Calculated properties

C on Si's site near the interface of nitrided SiO2 on the polar faces of 4H-SiC (5.6 Å into the amorphous SiO2 from interface 2, the C face, (000-1), of 4H-SiC against nitrided SiO2, at a site bonded to 4 O) was studied in HISS (remark: one site in one model; shallow levels aren't counted), where its stable charge across the gap of 4H-SiC equals 0.00 e.